Simulation summary

GaN, layered hexagonal, buckling suppressed by constraint, cation-site dopants Zn (4.17%) and Ta (2.08%) (zero stress, one Ga45Zn2TaN48 special quasirandom structure (SQS)) was studied in r2SCAN+rVV10, where its mean Bader charge of Ga equals 1.70 e, its mean Bader charge of Zn equals 1.14 e, its mean Bader charge of Ta equals 2.56 e and its mean Bader charge of N equals -1.70 e.
the gas-phase dissociation Si(NMe2)(OMe)⁺ → Si(OMe) + NMe2⁺ was studied in ωB97M-V//ωB97X-D3(BJ) (remark: not checked against measurements; a ground state's spin is unsure; the ion is taken intact, though it has a lower isomer), where its dissociation energy at 0 K equals 4.70 eV.
Within DFT-HSE06, BaOs2P2 (space group I4/mmm) (r2SCAN structure) is found to have a ballistic conductance per area (across the (001) plane) of 0.196 ×10¹⁵ S/m², a ballistic conductance per area (across the (100) plane) of 0.320 ×10¹⁵ S/m², a ballistic conductance per area (across the (110) plane) of 0.310 ×10¹⁵ S/m², a ballistic conductance per area (across the (101) plane) of 0.312 ×10¹⁵ S/m² and a ballistic conductance per area (across the (111) plane) of 0.305 ×10¹⁵ S/m².
the gas-phase dissociative ionization e⁻ + GeMe3(OMe) → GeMe3⁺ + OCH3 + 2 e⁻ was studied in B2GP-PLYP-D3(BJ)//ωB97X-D3(BJ) (remark: not checked against measurements), where its thermochemical threshold energy at 0 K equals 10.31 eV.